* amorphous oxide of Ga and Zn in the atomic ratio 1:2, Zn atom (neighbours O at 1.92, 1.94, 1.99 and 2.05 Å; nearest metal Zn at 2.72 Å; 4.99 Å from the defect) at an O vacancy holding one H (charge 0; as H on metal; the missing O was bonded to 1 Ga and 3 Zn; nearest metals Ga at 1.7 Å, Zn at 2.0 Å, Zn at 2.8 Å, Zn at 3.1 Å and Ga at 3.5 Å): LAK on r²SCAN geometries (remark: a learned potential made the glass; the structure isn't a minimum in HSE06; it may ionize in a larger cell; this form is never the stable one in HSE06) s-channel spin population in the atom's projector augmented-wave sphere 0.004 electrons, p contribution to the atom's net spin in its projector augmented-wave (PAW) sphere 0.001 electrons, d-orbital spin population in the atom's PAW sphere 0.001 electrons
* otherwise clean GaN(10-10), with one Mg atom in the nearest like top site that isn't bonded to the site, reaction NH3(g) + CH3* → NH2* + CH4(g) (exchange with a surface group; the molecule's H atom bonds to the surface group's C atom, and the rest of the molecule stays on the surface) at a surface Ga atom, a neighbouring N bears H, 1.32 nm² cell: r²SCAN+rVV10 change in activation energy on including ZPE, with the adsorbed state as the initial state -0.15 eV, ZPE contribution to the saddle-point energy relative to the separated reactants -0.03 eV, ZPE(adsorbed state before reaction) − ZPE(separated reactants) 0.13 eV, ΔZPE of reaction (separated reactants → separated products) 0.04 eV
* β-ZrF4(100), ligand transfer F* + TiBr4 → Br* + TiFBr3, which hands Br to a top Zr atom (originally bonded to 6 F), 1.54 nm² cell: RPBE//r²SCAN+rVV10 (remark: not checked against measurements) ΔE_ads before reaction (negative if bound) 0.90 eV, ΔE_r from isolated reactants to desorbed products 0.20 eV, energy of reaction from the isolated reactants to the adsorbed products, without desorption 1.10 eV, desorption energy of the product molecule -0.90 eV
* alpha-quartz SiO2 (P3221), B on Si's site next to interstitial Li, in its lowest form at each charge: DFT-HSE06 (remark: energies and stresses disagree on it; not checked against measurements) pressure coefficient of the (+1/0) charge transition level with respect to the valence band edge -73 meV/GPa, pressure coefficient of E_C − ε(+1/0) 178 meV/GPa
* hexagonal Ru (No. 194), decohesion at a (0001) layer of arsenic atoms substituting for ruthenium, arsenic sheet concentration 3.95/nm², equivalent to 1 in every 4 primitive planar cells, neutral supercell, to be split at an interlayer distance of 2.13 Å, As in the still intact crystal: DFT-r2SCAN (remark: r2SCAN probably overstates the clean faces' magnetism) As Bader charge -0.02 e, d_min(As-Ru) 2.664 Å, expansion perpendicular to the sheet -0.02 Å
* the reaction Al(N(CH3)2)(dmap)* → Al(N(CH3)2)* + dmap* on Al/Cu-terminated η2-CuAl(001) (axes b < c < a), dmap: 1-dimethylamino-2-propoxide: r²SCAN+rVV10//rev-vdW-DF2 (remark: the same calculation in rev-vdW-DF2 missed its lab check) activation energy from the adsorbed reactant 2.19 eV
* out-diffusion of H toward the Mo/Si-terminated t-MoSi2(110) surface, 5 H* per cell, areal density 9.3 nm⁻², weakest-binding H emerging from its minimum-energy site ≤ 2.15 Å deep to its minimum-energy surface site, other H* staying adsorbed: RPBE on rescaled rev-vdW-DF2 geometries (remark: not checked against measurements) overall ΔE‡ (no ZPE correction) 0.22 eV
* sublimation 1/2 Ti2(C8H13O3)2(OiPr)6(s) → TiC17H34O6(g) (C8H13O3 has SMILES CC([O-])=CC(=O)OC(C)(C)C), hypothetical molecular crystal built by substitution into the Zr analogue's structure, P-1, 2 f.u. per primitive cell: PBE0-D4//rev-vdW-DF2 (remark: the same calculation in rev-vdW-DF2 missed its lab check on differences between like compounds) sublimation energy at 0 K without ZPE 107.6 kJ mol⁻¹, sublimation enthalpy at 298 K, estimated as the static lattice energy magnitude minus 2RT 102.7 kJ mol⁻¹
* wurtzite AlN (No. 186), N interstitial complexed with a Ga atom occupying an Al lattice site (N_i–Ga_Al), charge +1, Cs symmetry, local vibrational mode: the only one, mainly a stretch of N-N: DFT-r2SCAN mode kinetic energy fraction on the defect N 0.51, squared amplitude of the normalized mass-weighted eigenvector on one N atom at a distance of 1.27 Å from the defect N 0.49, vibration angle of the defect's N atom with respect to the c-axis 50 °
* Ti at the coincidence interface of Ir(111) with bcc Ta(110), area per solute 0.77 nm², surface cell ratio 6:5, relative rotation 19.5°, residual Ta strain 0.8% / -1.3%: RPBE (remark: the same calculation in r2SCAN missed its lab check; an idealized interface, with no sites tried inside the Ta; the conductor would break within itself first) Rice-Wang change in cleavage work per impurity atom (negative when embrittling), impurity left on the Ta side of the cleaved interface 3.01 eV
* H-abstraction step of adsorbed Mo((CH3)3CN)2(N(CH3)2)2 on Mo(110) at an Si areal density of 14.3 nm⁻², yielding Mo((CH3)3CN)2(CH3NCH2)(N(CH3)2)* and H*, lateral cell area: 1.75 nm²: RPBE//rev-vdW-DF2 (remark: this method puts whole depositions too far uphill; an adsorbed state may be short-lived; the surface itself rearranges) reaction energy for separately adsorbed reactants and products 0.29 eV
* bare anatase TiO2(101), surface Ti atom (bonded to 5 O, and to C of the adsorbate; 0.4 Å below the adsorbate-free surface's top heavy atom; one of 2 alike) beside the adsorbed product of the step AlMe2* → AlMe* + Me* (earlier: AlMe3 monomer dissociates at its bond to Me), coverage 0.86 per nm²: HSE06 ΔSCF on r²SCAN+rVV10 geometries (remark: its lab check passed, but had no case like this; the product may have lower forms; less sure for a transition metal in a compound) binding energy offset of the titanium 2p3/2 photoemission peak from the substrate's own peak -0.88 eV
* second transition state in the aqueous cleavage of the Si-Si bond of SiF3-SiH2F (a cluster model of silicon) by water, 3 further explicit waters, in pure water, associative path; at this point: Si-Si breaks and 3 H transfers: ωB97M-V/SMD//B3LYP-D4 Si(central)–Si(leaving) Wiberg index 0.18, charge of the central Si in Knizia's intrinsic atomic orbital scheme 2.06 e, leaving Si atom charge (IAO) 0.27 e
* Si3N4/Si(001), N atom (bonded to 3 Si at 1.71 to 1.79 Å; 4.9 Å from the defect's centre; 0.2 Å into the amorphous Si3N4 from the interface) at interstitial H (charge -1; 0.8 Å into the Si from the interface) in a stack: r²SCAN ΔSCF on HSE06 geometries (remark: atoms' shifts narrowly missed their lab check; one small model of the interface) N 1s CLS vs. mean BE inside defect-free a-Si3N4 -0.72 eV
* zinc-blende SiGe, Ta atom occupying a Si lattice site (Ta_Si), an ordered alloy, charge -1, spin 1, about Td symmetry, nucleus: Ge with 3 Si at 2.39 Å and 1 Ta at 2.52 Å, 2.52 Å from the atom with the most spin, mean of 4 alike: DD-PBE0 on HSE06 geometries site spin magnetisation (Voronoi-cell integration) 0.051 electrons
* the gas-phase dissociation InCp3⁺ → InCp2⁺ (rearranged) + Cp: ωB97M-V//ωB97X-D3(BJ) (remark: not checked against measurements) D(0 K) 0.83 eV